First-principles data

Calculations on gaseous Ni(hfac) (name: (hexafluoroacetylacetonato)nickel) with ωB97M-V//ωB97X-D3(BJ) (remark: not checked against measurements) yield an adiabatic ionisation energy of 8.35 eV.
With ωB97M-V//ωB97X-D3(BJ), we obtain for gaseous NbEt4 (name: tetraethylniobium) (remark: not checked against measurements) an adiabatic ionisation energy to the rearranged cation of 5.81 eV.
Calculations on gaseous WCl5(OtBu) (name: (tert-butoxo)pentachlorotungsten) with B2GP-PLYP-D3(BJ)//ωB97X-D3(BJ) (remark: not checked against measurements; the ion is at best metastable) yield an adiabatic ionisation energy of 9.42 eV.
Calculations on gaseous GeCl2(NMe2) (name: dichloro(dimethylamido)germanium) with PBE0-D3(BJ)//ωB97X-D3(BJ) (remark: not checked against measurements; the ion is at best metastable) yield an adiabatic ionisation energy of 7.42 eV.
With B2GP-PLYP-D3(BJ)//ωB97X-D3(BJ), we obtain for gaseous Cu(nacnac)(OH2) (name: aqua(N,N'-dimethyl-2,4-pentanediiminato)copper) (remark: not checked against measurements; spin-contaminated; a structure keeps a stray imaginary mode) an adiabatic ionisation energy of 6.23 eV.
Calculations on gaseous PdH(hfac) (name: (hexafluoroacetylacetonato)hydridopalladium) with B2GP-PLYP-D3(BJ)//ωB97X-D3(BJ) (remark: not checked against measurements) yield an adiabatic ionisation energy to the rearranged cation of 7.60 eV, an EA_vert of 2.12 eV, an adiabatic electron affinity (AEA) of 2.51 eV and a vertical detachment energy (VDE) of the anion of 3.21 eV.
With r2SCAN-D4//ωB97X-D3(BJ), we obtain for gaseous Te(NEt2)(OH) (name: (diethylamido)(hydroxo)tellurium) (remark: not checked against measurements; the ion is at best metastable) an adiabatic ionisation energy of 7.08 eV.
Calculations on gaseous PCl2(NiPr2) (name: dichloro(diisopropylamino)phosphine) with PBE0-D3(BJ)//ωB97X-D3(BJ) (remark: not checked against measurements; the ion is at best metastable) yield an adiabatic ionisation energy of 8.17 eV.
Calculations on gaseous SnCl2(NMe2) (name: dichloro(dimethylamido)tin) with CCSD(T)//ωB97X-D3(BJ) (remark: not checked against measurements; the ion is at best metastable) yield an adiabatic ionisation energy of 7.87 eV.
Calculations on gaseous V(NtBu)F3 (name: (tert-butylimido)trifluorovanadium) with ωB97M-V//ωB97X-D3(BJ) (remark: not checked against measurements; the double hybrid and the other functionals disagree; spin-contaminated; the ion is at best metastable) yield an adiabatic ionisation energy of 9.95 eV.
With CCSD(T)//ωB97X-D3(BJ), we obtain for gaseous MnI(CO)3 (name: tricarbonyliodomanganese) (remark: not checked against measurements; a large triples correction; a ground state's spin is unsure) an adiabatic ionisation energy of 7.24 eV.
Calculations on gaseous Cu(acac)(C2Me2) (name: (acetylacetonato)(2-butyne)copper) with ωB97M-V//ωB97X-D3(BJ) (remark: not checked against measurements; the double hybrid and the other functionals disagree) yield an adiabatic ionisation energy of 7.21 eV.
Calculations on gaseous TeCl(NHtBu) (name: (tert-butylamido)chlorotellurium) with CCSD(T)//ωB97X-D3(BJ) (remark: not checked against measurements; the ion is at best metastable) yield an adiabatic ionisation energy of 7.86 eV.
Calculations on gaseous Co(CO)2(NO)(OH2) (name: aquadicarbonyl(nitrosyl)cobalt) with ωB97M-V//ωB97X-D3(BJ) (remark: not checked against measurements; unsure, as CCSD(T) disagrees; spin-contaminated) yield an adiabatic ionisation energy of 6.70 eV and an anion VDE (anion is a weakly bound complex of fragments) of 2.38 eV.
With B2GP-PLYP-D3(BJ)//ωB97X-D3(BJ), we obtain for gaseous AsCl2(OiPr) (name: dichloro(isopropoxy)arsine) (remark: not checked against measurements; the ion is at best metastable) an adiabatic ionisation energy of 9.69 eV.
With PBE0-D3(BJ)//ωB97X-D3(BJ), we obtain for gaseous MoCl5(hmds) (name: (bis(trimethylsilyl)amido)pentachloromolybdenum) (remark: not checked against measurements; the ion is at best metastable) an adiabatic ionisation energy to the rearranged cation of 7.65 eV.
Calculations on gaseous SeH(NiPr2) (name: (diisopropylamido)hydridoselenium) with CCSD(T)//ωB97X-D3(BJ) (remark: not checked against measurements; the ion is at best metastable) yield an adiabatic ionisation energy of 7.29 eV.
With ωB97M-V//ωB97X-D3(BJ), we obtain for gaseous P(NHtBu)2 (name: bis(tert-butylamido)phosphorus) (remark: not checked against measurements) an adiabatic ionisation energy of 5.11 eV.
With ωB97M-V//ωB97X-D3(BJ), we obtain for gaseous WCl4(thf) (name: tetrachloro(tetrahydrofuran)tungsten) (remark: not checked against measurements) an adiabatic ionisation energy of 7.42 eV.
With r2SCAN-D4//ωB97X-D3(BJ), we obtain for gaseous Co(EtCp)(OH) (name: (ethylcyclopentadienyl)(hydroxo)cobalt) (remark: not checked against measurements; a ground state's spin is unsure) an adiabatic ionisation energy of 6.92 eV.
With r2SCAN-D4//ωB97X-D3(BJ), we obtain for gaseous IrOCl4 (name: tetrachlorooxoiridium) (remark: not checked against measurements; this method's vertical and adiabatic electronic energies are in an impossible order, so at least one is poor) an adiabatic ionisation energy to the rearranged cation of 10.37 eV.
With PBE0-D3(BJ)//ωB97X-D3(BJ), we obtain for gaseous V(NtBu)Cl3 (name: (tert-butylimido)trichlorovanadium) (remark: not checked against measurements; the ion is at best metastable) an adiabatic ionisation energy of 9.42 eV.
With ωB97M-V//ωB97X-D3(BJ), we obtain for gaseous RuH(hfac)(CO) (name: carbonyl(hexafluoroacetylacetonato)hydridoruthenium) (remark: not checked against measurements) an adiabatic ionisation energy of 8.49 eV.